First-principles data

compound  space group  case  method  remark  result  measured
BaSr2Ga2Si2  Immm  (100) surface, 10.4 Å film  GGA-PBEsol  -  work function φ 3.13 eV  -
AgFeI4  I-4  -  PET-OMat-S (machine-learned potential)  not the ground state  elastic stiffness coefficient c44 4.66 GPa; Voigt-Reuss-Hill Poisson ratio ν_VRH 0.197  -
HfTaAg  P4/nmm  -  GGA-PBEsol  -  DOS within ~0.2 eV of EF 0.834 states/eV per atom; Hill shear modulus 62.40 GPa; polycrystalline Young's modulus (Hill) 164.6 GPa; elastic stiffness coefficient c11 207.1 GPa; elastic stiffness coefficient c12 121.5 GPa; elastic stiffness coefficient c13 126.3 GPa  -
TiWSi4  C2/m  -  GGA-PBEsol  -  DOS within ~0.4 eV of EF 0.448 states/eV per atom  -
Fe3PdNi6  P21/m  -  PET-OMat-S (machine-learned potential)  -  volume 11.6 A^3/atom  -
BaSi2-type BaGe2  -  -  DD-r2SCANH  -  calculated largest gap near EF 1.179 eV; calculated energy of the lowest unoccupied state relative to the highest occupied state 1.179 eV  band gap 1.0 eV (orthorhombic)
GaAsO4 (110)  C2221  10.0 Å film  HSE  -  surface energy γ 0.76 J/m^2  -
Nb4WAl  C2/m  -  HSE  -  DOS within ~0.4 eV of EF 0.732 states/eV per atom  -
TiRuFeAl  F-43m  -  MACE-MPA-0 (machine-learned potential)  -  volume 13.4 A^3/atom  -
TiSn2S6  R-3  2D sheet, 1 layer  r2SCAN+D3(BJ)  -  electron affinity 6.22 eV  -
Sn2CdS3  I4/mmm  -  GGA-PBEsol  -  volume 22.6 A^3/atom  -
Ca6NbO8  I4/mmm  neutral interstitial C atom (C_i), 30-atom cell  AM05  -  DOS within ~0.4 eV of EF 0.007 states/eV per atom  -
HfAu5 (100)  Cmmm  13.0 Å film  r2SCAN+D3(BJ)  -  calculated bandgap 0.00 eV  -
TiMoSi  P31m  Nb substitutional on Ti (Nb_Ti), 1 in 9  HSE12s  -  DOS within ~0.4 eV of EF 0.585 states/eV per atom  -
Zr5MnSb3  P63/mcm  Ti substitutional on Zr (Ti_Zr) (8-fold site), 1 in 20  GGA-PBEsol  -  substitution energy 0.31 eV  -
MgPb3S4  R-3m  -  GGA-PBEsol  -  compression modulus 64 GPa  -
Sc3In3Ga2N8  P2/m  Si substitutional on Ga (Si_Ga) (site 2 of 2), 1 in 4  GGA-PBEsol  -  calculated largest gap near EF 0.831 eV; calculated energy of the lowest unoccupied state relative to the highest occupied state 0.000 eV  -
Sc5RhAg4 (101)  P4/mmm  6.5 Å film  HSE  doubtful  DOS within ~0.2 eV of EF 0.543 states/eV per atom  -
Mg2CdHg4Te7  Cm  neutral Te vacancy (V_Te) (site 7 of 7), 42-atom cell  r²SCAN  -  average outward displacement of the defect's nearest neighbors -0.367 angstrom; displacement d_max of the most displaced host atom 1.085 angstrom  -
K3Ag3Sb2  R-3m  Bi substitutional on Sb (Bi_Sb), 1 in 8  HSE  -  a-axis lattice constant 6.245 angstrom; c 22.90 angstrom; average of the 3 shortest interatomic distances from the doping site 2.799 angstrom; volume change per atom 0.453 %  -
NbFeGe (100)  Pnma  12.5 Å film  HSE  -  calculated bandgap 0.00 eV  -
CrMnCoSi  F-43m  -  GGA-PBEsol  doubtful  compression modulus 221 GPa  -
C11b Ti2Pd  -  Pb substitutional on Pd (Pb_Pd), 1 in 9  GGA-PBEsol  -  DOS within ~0.4 eV of EF 0.862 states/eV per atom  -
FePO4  C2221  Al substituting for Fe, 1 in 4  vdW-DF2  not the ground state  cell spin magnetic moment 15 Bohr magnetons; maximum spin magnetic moment on a single atom 3.938 Bohr magnetons  -